Task: estimate the ωB97M-V/SMD//B3LYP-D4 result for the first transition state in the aqueous cleavage of the Si-As bond of Si(OH)3-AsH2 (a cluster model of arsenic-doped silicon) by HF (3 further explicit waters, etchant at 1 mol/L, associative path; at this point: Si-F forms).
Answer: bond order (Wiberg) of the Si–As linkage to the departing fragment 0.88, intrinsic atomic orbital partial charge on the central silicon atom 1.62 e, leaving-arsenic IAO charge -0.13 e and Wiberg bond order (WBO) of the forming silicon–fluorine bond 0.19

Task: estimate the ωB97M-V/SMD//B3LYP-D4 result for the second transition state in the aqueous oxidation of the Si-As bond of Si(OH)3-AsH2 (a cluster model of arsenic-doped silicon) by H2O2 (3 further explicit waters, etchant at 1 mol/L, multistep oxidation; at this point: H transfer).
Answer: bond order (Wiberg) of the Si–As linkage to the departing fragment 0.81, intrinsic atomic orbital partial charge on the central silicon atom 1.60 e and leaving-arsenic IAO charge -0.17 e

Q: What does ωB97M-V/SMD//B3LYP-D4 give for the first transition state in the aqueous cleavage of the Si-As bond of Si(OH)3-AsH2 (a cluster model of arsenic-doped silicon) by water (3 further explicit waters, in pure water, associative path; at this point: Si-O forms)?
A: The bond order (Wiberg) of the Si–As linkage to the departing fragment is 0.90, the intrinsic atomic orbital partial charge on the central silicon atom is 1.59 e, the leaving-arsenic IAO charge is -0.12 e and the Wiberg bond order (WBO) of the forming silicon–oxygen bond is 0.20.

Q: What does ωB97M-V/SMD//B3LYP-D4 give for the second transition state in the aqueous cleavage of the Si-As bond of SiH2(OH)-AsH2 (a cluster model of arsenic-doped silicon) by OH⁻ (3 further explicit waters, etchant at 1 mol/L, associative path; at this point: Si-As breaks)?
A: The bond order (Wiberg) of the Si–As linkage to the departing fragment is 0.29, the intrinsic atomic orbital partial charge on the central silicon atom is 1.28 e and the leaving-arsenic IAO charge is -0.64 e.

Q: What does ωB97M-V/SMD//B3LYP-D4 give for the second transition state in the aqueous oxidation of the Si-As bond of SiH2(OH)-AsH2 (a cluster model of arsenic-doped silicon) by peracetic acid (3 further explicit waters, etchant at 1 mol/L, multistep oxidation; at this point: Si-O forms)?
A: The bond order (Wiberg) of the Si–As linkage to the departing fragment is 0.76, the intrinsic atomic orbital partial charge on the central silicon atom is 1.03 e, the leaving-arsenic IAO charge is 0.92 e and the Wiberg bond order (WBO) of the forming silicon–oxygen bond is 0.12.

Q: What does ωB97M-V/SMD//B3LYP-D4 give for the third transition state in the aqueous oxidation of the Si-As bond of Si(OH)3-AsH2 (a cluster model of arsenic-doped silicon) by H2O2 (3 further explicit waters, etchant at 1 mol/L, multistep oxidation; at this point: As-O forms, Si-As breaks, O-O breaks and H transfer)?
A: The bond order (Wiberg) of the Si–As linkage to the departing fragment is 0.66, the intrinsic atomic orbital partial charge on the central silicon atom is 1.67 e and the leaving-arsenic IAO charge is -0.21 e.

Task: estimate the ωB97M-V/SMD//B3LYP-D4 result for the second transition state in the aqueous oxidation of the Si-As bond of SiH2(OH)-AsH2 (a cluster model of arsenic-doped silicon) by HO2⁻ (3 further explicit waters, etchant at 1 mol/L, multistep oxidation; at this point: As-O forms, Si-As breaks, O-O breaks and H transfer).
Answer: bond order (Wiberg) of the Si–As linkage to the departing fragment 0.55, intrinsic atomic orbital partial charge on the central silicon atom 1.13 e and leaving-arsenic IAO charge -0.26 e

Task: estimate the ωB97M-V/SMD//B3LYP-D4 result for the first intermediate in the aqueous cleavage of the Si-As bond of Si(OH)3-AsH2 (a cluster model of arsenic-doped silicon) by F⁻ (3 further explicit waters, etchant at 1 mol/L, associative path; at this point: adduct).
Answer: bond order (Wiberg) of the Si–As linkage to the departing fragment 0.83, intrinsic atomic orbital partial charge on the central silicon atom 1.64 e, leaving-arsenic IAO charge -0.20 e and WBI(Si–F, new bond) 0.45

Task: estimate the ωB97M-V/SMD//B3LYP-D4 result for the second transition state in the aqueous cleavage of the Si-As bond of Si(OH)3-AsH2 (a cluster model of arsenic-doped silicon) by OH⁻ (3 further explicit waters, etchant at 1 mol/L, associative path; at this point: Si-As breaks).
Answer: bond order (Wiberg) of the Si–As linkage to the departing fragment 0.44, intrinsic atomic orbital partial charge on the central silicon atom 1.76 e and leaving-arsenic IAO charge -0.50 e